Q: What does PW6B95-D3(BJ)//ωB97X-D3(BJ) give for an intermediate of the gas-phase ligand exchange Ta(N(CH3)2)5 + Al(CH3)3 → Ta(N(CH3)2)4(CH3) + Al(N(CH3)2)(CH3)2 (singlet, with both the old and the new bonds) (remark: not checked against measurements)?
A: The enthalpy at 298 K relative to the separated reactants is -91.1 kJ/mol.

Task: estimate the PW6B95-D3(BJ)//ωB97X-D3(BJ) result for the product complex of the gas-phase ligand exchange BBr3 + Al(N(CH3)2)3 → BBr2N(CH3)2 + Al(N(CH3)2)2Br (singlet) (remark: not checked against measurements).
Answer: enthalpy at 298 K relative to the separated reactants -306.5 kJ/mol

Task: estimate the ωB97M-V//ωB97X-D3(BJ) (ωB97X-V for some structures) result for the post-reactive complex for WOF<sub>4</sub> + Ga(CH<sub>3</sub>)<sub>3</sub> → WO(CH<sub>3</sub>)F<sub>3</sub> + Ga(CH<sub>3</sub>)<sub>2</sub>F (ligand exchange, gas phase) (singlet) (remark: not checked against measurements).
Answer: enthalpy at 298 K relative to the separated reactants -99.2 kJ/mol

Q: What does ωB97M-V//ωB97X-D3(BJ) give for the product complex of the gas-phase abstraction Mo((CH3)3CN)2Cl2 + CH3 → Mo((CH3)3CN)2Cl + CH3Cl (doublet) (remark: not checked against measurements)?
A: The enthalpy at 298 K relative to the separated reactants is 1.5 kJ/mol.

Task: estimate the ωB97M-V//ωB97X-D3(BJ) result for the complex of Ga(C<sub>2</sub>H<sub>5</sub>)<sub>3</sub> with atomic chlorine that precedes the gas-phase abstraction yielding Ga(C<sub>2</sub>H<sub>4</sub>)(C<sub>2</sub>H<sub>5</sub>)<sub>2</sub> and HCl (doublet) (remark: not checked against measurements).
Answer: enthalpy at 298 K relative to the separated reactants -206.6 kJ/mol

Q: What does PW6B95-D3(BJ)//ωB97X-D3(BJ) give for the pre-reaction complex of the gas-phase ligand exchange CoCl<sub>2</sub> + SiH<sub>2</sub>I<sub>2</sub> → CoClI + SiH<sub>2</sub>ClI (quartet) (remark: not checked against measurements)?
A: The enthalpy at 298 K relative to the separated reactants is -59.3 kJ/mol.

Task: estimate the PBE0-D3(BJ)//ωB97X-D3(BJ) result for the reactant complex of the gas-phase ligand exchange MoCl5 + In(CH3)3 → Mo(CH3)Cl4 + In(CH3)2Cl (doublet) (remark: not checked against measurements).
Answer: enthalpy at 298 K relative to the separated reactants -28.3 kJ/mol

Q: What does PW6B95-D3(BJ)//ωB97X-D3(BJ) give for the reactant complex of the gas-phase ligand exchange NbHCl4 + BH3 → NbH2Cl3 + BH2Cl (singlet) (remark: not checked against measurements)?
A: The enthalpy at 298 K relative to the separated reactants is -133.5 kJ/mol.

Task: estimate the PW6B95-D3(BJ)//ωB97X-D3(BJ) result for the reactant complex of the gas-phase oxidative addition Ru(cod)(CO)2 + SiH2Cl2 → RuH(SiHCl2)(cod)(CO)2 (singlet; cod: 1,5-cyclooctadiene) (remark: not checked against measurements).
Answer: enthalpy at 298 K relative to the separated reactants -29.5 kJ/mol

Task: estimate the r2SCAN-D4//ωB97X-D3(BJ) result for the pre-reaction complex of the gas-phase protolysis WCl<sub>5</sub> + CH<sub>3</sub>C(O)OH → W(CH<sub>3</sub>C(O)O)Cl<sub>4</sub> + HCl (doublet) (remark: not checked against measurements; strong spin-orbit coupling is left out).
Answer: enthalpy at 298 K relative to the separated reactants -96.5 kJ/mol

Q: What does ωB97M-V//ωB97X-D3(BJ) give for the reactant complex of the gas-phase abstraction Rh(EtCp)(cod) + H → Rh(cyclo[C(CH2CH2)CHCHCHCH])(cod) + H2 (doublet; cod: 1,5-cyclooctadiene) (remark: not checked against measurements)?
A: The enthalpy at 298 K relative to the separated reactants is -89.9 kJ/mol.

Q: What does PBE0-D3(BJ)//ωB97X-D3(BJ) give for the reactant complex of the gas-phase reaction Mo(MeCp)(CO)(NO) + C6H5OH → MoH(OC6H5)(MeCp)(CO)(NO) (singlet; second reactant: a molecular model of a phenolic hydroxyl; surface modeled: an oxidised carbon mask, or a resist) (remark: not checked against measurements)?
A: The enthalpy at 298 K relative to the separated reactants is -116.7 kJ/mol.

Task: estimate the PBE0-D3(BJ)//ωB97X-D3(BJ) result for the post-reactive complex for Sn(C<sub>2</sub>H<sub>5</sub>)Cl<sub>3</sub> + Zn(C<sub>2</sub>H<sub>5</sub>)<sub>2</sub> → Sn(C<sub>2</sub>H<sub>5</sub>)<sub>2</sub>Cl<sub>2</sub> + Zn(C<sub>2</sub>H<sub>5</sub>)Cl (ligand exchange, gas phase) (singlet) (remark: not checked against measurements).
Answer: enthalpy at 298 K relative to the separated reactants -130.9 kJ/mol

Task: estimate the ωB97M-V//ωB97X-D3(BJ) result for the pre-reaction complex of the gas-phase ligand exchange SiH<sub>2</sub>(OCH<sub>3</sub>)<sub>2</sub> + AlH<sub>3</sub> → SiH<sub>3</sub>OCH<sub>3</sub> + AlH<sub>2</sub>(CH<sub>3</sub>O) (singlet) (remark: not checked against measurements).
Answer: enthalpy at 298 K relative to the separated reactants -92.9 kJ/mol

Q: What does PW6B95-D3(BJ)//ωB97X-D3(BJ) give for the product complex of the gas-phase protolysis Mo(N(CH<sub>3</sub>)<sub>2</sub>)4 + HI → Mo(N(CH<sub>3</sub>)<sub>2</sub>)3I + HN(CH<sub>3</sub>)<sub>2</sub> (singlet) (remark: not checked against measurements)?
A: The enthalpy at 298 K relative to the separated reactants is -127.3 kJ/mol.

Q: What does PBE0-D3(BJ)//ωB97X-D3(BJ) give for the product complex of the gas-phase protolysis Ru(EtCp)(dmpd) + HI → Ru(dmpd)I + EtCpH (singlet; EtCpH: 1-ethylcyclopentadiene, dmpd: 2,4-dimethylpentadienyl) (remark: not checked against measurements)?
A: The enthalpy at 298 K relative to the separated reactants is -27.2 kJ/mol.

Q: What does r2SCAN-D4//ωB97X-D3(BJ) give for the reactant complex of the gas-phase addition Mo((CH3)3CN)2Cl2 + CH3OH → Mo((CH3)3CNH)((CH3)3CN)(CH3O)Cl2 (singlet) (remark: not checked against measurements)?
A: The enthalpy at 298 K relative to the separated reactants is -46.2 kJ/mol.

Q: What does PBE0-D3(BJ)//ωB97X-D3(BJ) give for the reactant complex of the gas-phase abstraction Mo((CH3)3CN)2(N(CH3)2)2 + CH3 → Mo((CH3)3CN)2(CH3NCH2)(N(CH3)2) + CH4 (doublet) (remark: not checked against measurements)?
A: The enthalpy at 298 K relative to the separated reactants is -10.0 kJ/mol.

Task: estimate the PBE0-D3(BJ)//ωB97X-D3(BJ) result for the product complex of the gas-phase abstraction TaH3Cp2 + Br → TaH2Cp2 + HBr (doublet) (remark: not checked against measurements; strong spin-orbit coupling is left out).
Answer: enthalpy at 298 K relative to the separated reactants -144.8 kJ/mol

Task: estimate the PBE0-D3(BJ)//ωB97X-D3(BJ) result for the reactant complex of the gas-phase protolysis Ru(Me-amd)2(CO)2 + CH3CH(CH3)OH → Ru(CH3CH(CH3)O)(Me-amd)(CO)2 + HMe-amd (singlet; HMe-amd: N,N'-dimethylacetamidine, Me-amd: N,N'-dimethylacetamidinate) (remark: not checked against measurements).
Answer: enthalpy at 298 K relative to the separated reactants -30.7 kJ/mol

Q: What does r2SCAN-D4//ωB97X-D3(BJ) give for the reactant complex of the gas-phase addition Mo((CH3)3CN)2Cl2 + H2O → Mo((CH3)3CNH)((CH3)3CN)(OH)Cl2 (singlet) (remark: not checked against measurements)?
A: The enthalpy at 298 K relative to the separated reactants is -38.5 kJ/mol.

Task: estimate the ωB97M-V//ωB97X-D3(BJ) result for the product complex of the gas-phase abstraction RhCl3 + GeH3 → RhCl2 + GeH3Cl (doublet) (remark: not checked against measurements; a ground state's spin is unsure).
Answer: enthalpy at 298 K relative to the separated reactants -271.8 kJ/mol

Q: What does PBE0-D3(BJ)//ωB97X-D3(BJ) give for an intermediate of the gas-phase ligand exchange Cu(acac)2 + SiCl4 → Cu(acac)Cl + SiCl3OC(CH3)(CHC(CH3)(O)) (doublet, with both the old and the new bonds; acac: acetylacetonate) (remark: not checked against measurements)?
A: The enthalpy at 298 K relative to the separated reactants is 31.5 kJ/mol.

Q: What does PBE0-D3(BJ)//ωB97X-D3(BJ) give for the product complex of the gas-phase reaction Hf(CH3O)(MeCp)2(CH3) + HOSiH2OSiH2OH → Hf(OSiH2OSiH2OH)(CH3O)(MeCp)(CH3) + MeCpH (singlet; path: direct proton transfer from the second OH; second reactant: a molecular model of a pair of neighbouring silanols; surface modeled: silica; MeCpH: 1-methylcyclopentadiene) (remark: not checked against measurements)?
A: The enthalpy at 298 K relative to the separated reactants is -74.1 kJ/mol.

Q: What does r2SCAN-D4//ωB97X-D3(BJ) (ωB97X-V for some structures) give for the pre-reaction complex of the gas-phase ligand exchange WO(CH<sub>3</sub>)Cl<sub>3</sub> + Al(CH<sub>3</sub>)<sub>3</sub> → WO(CH<sub>3</sub>)<sub>2</sub>Cl<sub>2</sub> + Al(CH<sub>3</sub>)<sub>2</sub>Cl (singlet) (remark: not checked against measurements)?
A: The enthalpy at 298 K relative to the separated reactants is -45.9 kJ/mol.

Q: What does ωB97M-V//ωB97X-D3(BJ) give for the reactant complex of the gas-phase abstraction Rh(cod)Cp + F → Rh(cyclo[CH2CH2CHCHCH2CHCHCH])Cp + HF (doublet; cod: 1,5-cyclooctadiene) (remark: not checked against measurements)?
A: The enthalpy at 298 K relative to the separated reactants is -203.0 kJ/mol.

Task: estimate the PW6B95-D3(BJ)//ωB97X-D3(BJ) result for the post-reactive complex for NiCl<sub>2</sub> + Ga(CH<sub>3</sub>)<sub>3</sub> → Ni(CH<sub>3</sub>)Cl + Ga(CH<sub>3</sub>)<sub>2</sub>Cl (ligand exchange, gas phase) (triplet) (remark: not checked against measurements).
Answer: enthalpy at 298 K relative to the separated reactants -128.2 kJ/mol

Q: What does ωB97M-V//ωB97X-D3(BJ) give for the reactant-side complex in the gas-phase protolytic ligand exchange IrCl3 + (CH3)3CNH2 → Ir((CH3)3CNH)Cl2 + HCl (triplet) (remark: not checked against measurements; strong spin-orbit coupling is left out)?
A: The enthalpy at 298 K relative to the separated reactants is -199.7 kJ/mol.

Task: estimate the PW6B95-D3(BJ)//ωB97X-D3(BJ) result for the reactant complex of the gas-phase protolysis Al(CH3)(NH2)2 + NH3 → Al(NH2)3 + CH4 (singlet) (remark: not checked against measurements).
Answer: enthalpy at 298 K relative to the separated reactants -74.7 kJ/mol